DFT results

Crystal  Space group  Case  Theory  Remark  Result
Pt4Se5Te3  No. 156  -  PBE+D3(BJ)  -  density of states N(E) averaged over approximately EF ± 0.4 eV 0.330 states/eV per atom
Si7C4Ge3  No. 160  biaxial ε∥ = -1.5%, (0001) plane  GFN1-xTB (tight binding)  -  density of states N(E) averaged over approximately EF ± 0.4 eV 0.227 states/eV per atom
CoAgCu2  No. 191  -  PBEsol  -  density of states N(E) averaged over approximately EF ± 0.4 eV 0.836 states/eV per atom; spin polarisation near the Fermi level -63.89 %; maximum local spin moment 1.701 μ_B
NbSSe  P3m1  +2.4% biaxial strain in the (0001) plane  PBE+D3(BJ)  doubtful  density of states N(E) averaged over approximately EF ± 0.4 eV 0.725 states/eV per atom
HfTa2Nb4N7  No. 8  biaxial ε∥ = +0.5%, (001) plane  vdW-DF-C09  -  density of states N(E) averaged over approximately EF ± 0.4 eV 0.367 states/eV per atom
HfZr2TaO8  P-4m2  -1% biaxial strain in the (100) plane  LDA  doubtful  density of states N(E) averaged over approximately EF ± 0.4 eV 0.299 states/eV per atom
TaNb3Se8  No. 10  uniaxial strain ε = +0.75% along [100]  GFN1-xTB (tight binding)  -  density of states N(E) averaged over approximately EF ± 0.4 eV 1.235 states/eV per atom; strain energy Es 0.269 meV per atom; σ (uniaxial, tension positive) 0.769 GPa
Zr5TiN6  No. 12  uniaxial strain ε = +4.5% along [001]  PW91  -  density of states N(E) averaged over approximately EF ± 0.4 eV 0.366 states/eV per atom
TiTa8AlC6  No. 187  -  PBEsol  -  density of states N(E) averaged over approximately EF ± 0.4 eV 0.452 states/eV per atom; spin polarisation near the Fermi level 2.92 %; maximum local spin moment 0.241 μ_B
HfNi3  No. 194  -  PBEsol  -  density of states N(E) averaged over approximately EF ± 0.4 eV 0.193 states/eV per atom
La5Sn3  P63/mcm  -  PBE  -  density of states N(E) averaged over approximately EF ± 0.4 eV 1.098 states/eV per atom
TiTaSi4  P21/m  +1% biaxial strain in the (001) plane  LAK  -  density of states N(E) averaged over approximately EF ± 0.4 eV 0.365 states/eV per atom
LuRe4Al8  I4/mmm  at 4 GPa  PBEsol  -  density of states N(E) averaged over approximately EF ± 0.4 eV 0.362 states/eV per atom
W3Mo5N8  No. 12  uniaxial strain ε = -2% along [001]  r2SCAN  doubtful: the cell may not be fully relaxed  density of states N(E) averaged over approximately EF ± 0.4 eV 0.441 states/eV per atom; strain energy Es 5.896 meV per atom; σ (uniaxial, tension positive) -9.300 GPa
RuCu9Al2  No. 164  under 10 GPa pressure  WC  -  density of states N(E) averaged over approximately EF ± 0.4 eV 0.458 states/eV per atom
TaO2  No. 205  -  rev-vdW-DF2  -  density of states N(E) averaged over approximately EF ± 0.4 eV 0.707 states/eV per atom
orthorhombic MnNiGe  -  uniaxial strain ε = +2.4% along [010]  optB88-vdW  -  density of states N(E) averaged over approximately EF ± 0.4 eV 0.552 states/eV per atom; spin polarisation near the Fermi level -36.08 %; maximum local spin moment 2.970 μ_B
HfWNbC3  No. 164  under 15 GPa pressure  PBE  -  density of states N(E) averaged over approximately EF ± 0.4 eV 0.335 states/eV per atom
TiCo4Al8  No. 139  -  PW91  -  density of states N(E) averaged over approximately EF ± 0.4 eV 0.698 states/eV per atom
BaVO2S  Pmm2  spins ferromagnetic  r2SCAN+rVV10  -  density of states N(E) averaged over approximately EF ± 0.4 eV 0.275 states/eV per atom; spin polarisation near the Fermi level 93.86 %; maximum local spin moment 0.999 μ_B
Hf2Ti3MoN6  No. 8  -  PBE  -  density of states N(E) averaged over approximately EF ± 0.4 eV 0.406 states/eV per atom
Sn2GePb  No. 6  -  rev-vdW-DF2  -  density of states N(E) averaged over approximately EF ± 0.4 eV 0.211 states/eV per atom
Nb4V2C3N3  No. 156  biaxial ε∥ = +2%, (11-20) plane  r2SCAN+rVV10+SOC  -  density of states N(E) averaged over approximately EF ± 0.4 eV 0.507 states/eV per atom
ThReB4  No. 65  -  r2SCAN  -  density of states N(E) averaged over approximately EF ± 0.4 eV 0.230 states/eV per atom